{"compound": "HoAu3Ga7", "space_group": "R-3c", "system": "(11-23) surface", "method": "r2SCAN+rVV10", "surface energy [J/m²]": 1.21}
{"compound": "Ni4Ga3Ge", "space_group": "R3", "method": "G0W0 from r2SCAN", "lifetime of electrons at 2 eV by G0W0 [fs]": 9.7, "inelastic mean free path of electrons at 2 eV by G0W0 [nm]": 5.9, "inelastic mean free path of electrons at 5 eV by G0W0 [nm]": 2.58, "lifetime of holes at 2 eV by G0W0 [fs]": 9.0, "inelastic mean free path of holes at 2 eV by G0W0 [nm]": 0.7}
{"compound": "BaBi3O6", "space_group": "R-3", "method": "r2SCAN+rVV10", "transmittance of daylight through a film 10 nm thick [%]": 81, "plasmonic quality −ε1/ε2 at 633 nm": 0.00, "reflectance at 633 nm [%]": 17, "contrast of the reflectance between polarisations at 633 nm [points]": 1}
{"compound": "MnFeAl4", "space_group": "P4/mmm", "system": "j: 0.3, double counting: fixed, bands: r2scan, kelvin: 600", "method": "r2SCAN+DMFT at 600 K with J = 0.3 eV and a fixed double counting, paramagnetic, with an assumed rate for phonons", "remark": "with mostly assumed scattering", "paramagnet's resistivity at 600 K by DMFT [μΩ cm]": 201}
{"compound": "Ga(IO3)3", "space_group": "P63", "method": "r2SCAN, harmonic", "lowest optical phonon at Γ (negative if imaginary) by r2SCAN [cm⁻¹]": 70, "highest phonon at Γ without the LO shift by r2SCAN [cm⁻¹]": 833, "lowest phonon among the waves that double the cell (negative if imaginary) by r2SCAN [cm⁻¹]": 36, "most imaginary phonon (negative, or 0 if there is none) by r2SCAN [cm⁻¹]": 0, "top of the phonon spectrum by r2SCAN [cm⁻¹]": 843, "mean phonon frequency by r2SCAN [cm⁻¹]": 356}
{"compound": "ZrGeO4", "space_group": "I41/amd", "method": "r2SCAN", "formation energy [eV per atom]": -2.78}
{"compound": "LiMgPtGe", "space_group": "F-43m", "method": "r2SCAN", "contrast of the reflectance between polarisations at 633 nm [points]": 0, "redness a* less yellowness b*": 54.7}
{"compound": "Zr5InPb3", "space_group": "P63/mcm", "method": "r2SCAN, with independent particles", "film's extinction coefficient k at 365 nm": 2.46, "film's refractive index n at 365 nm": 2.89}